First-principles data

ordered Hf$_{0.5}$Zr$_{0.5}$O$_2$ (Pc), (N$_{O}$ + Si$_{Hf}$) complex, polar orthorhombic phase, Hf and Zr in alternate (001) planes, charge 0, spin 1/2, on the O site with 2 Hf and 1 Zr at a mean 2.11 Å, about C1 symmetry, nucleus: O with 2 Zr at 2.01 to 2.15 Å and 1 Hf at 2.17 Å, 2.91 Å from the atom with the most spin; DD-PBE0 on HSE06 geometries (remark: this charge is never the stable one); isotropic part of the ¹⁷O hyperfine tensor: -5.90 MHz; ¹⁷O anisotropic HFCC A$_{aniso}$ (A∥ = A$_{iso}$ + 2A_aniso): -2.80 MHz; N↑ − N↓ in the atom's Voronoi cell: 0.015 electrons
a-SiO$_2$ surface with an areal OH density of 4.1 × 10¹⁴ cm⁻², reaction (O)2GaMe* + H2O → (O)2Ga(OH)* + CH4 (co-reactant's ligand exchange; following O-H* + GaMe3 → O-GaMe2* + CH4 and then O-H* + O-GaMe2* → (O)2GaMe* + CH4; the grafted Ga is bonded to two O of the surface), 1.45 nm² cell; r2SCAN+rVV10 (remark: one patch of a glass that a learned potential made; charges from the smooth valence density); Bader partial charge q of the Ga reaction center in the transition state: 1.87 e; Bader partial charge q of the C reaction center in the transition state: -0.46 e; Bader partial charge q of the O reaction center in the transition state: -1.25 e; Bader partial charge q of the H reaction center in the transition state: 0.44 e